First-principles data

We ran DFT-r2SCAN on hexagonal Mn3Sn(0001) (Mn3Sn-terminated, with Mn3Sn beneath) and found that its average surface energy of the two slab faces is 1.03 J/m2 and its azimuthally averaged mean surface stress (tensile > 0) is 1.6 N/m.
When an Al atom occupying a Si lattice site in As1 Cd1 P1 Si1 (No. 24) is calculated with r2SCAN with HSE06 band edges, the transition level ε(0/−1) measured from the VBM is 0.03 eV and the transition level ε(0/−1) measured down from the CBM is 1.82 eV.
We ran r2SCAN+rVV10 on the (001) surface of Ba5Se4S (Immm) (ending in half a plane of BaSe over BaS and, on the other side, ending in half a plane of BaSe over BaSe, BaSe and BaSe) and found that its average surface energy of the two slab faces is 0.66 J/m2, its ESS − EV (filled surface states) is 0.22 eV and its azimuthally averaged mean surface stress (tensile > 0) is 0.4 N/m.
We ran DFT-r2SCAN on the (100) surface of HfV2O7 (Pa-3) (ending in O over V) and found that its specific surface energy is 0.6 J/m2.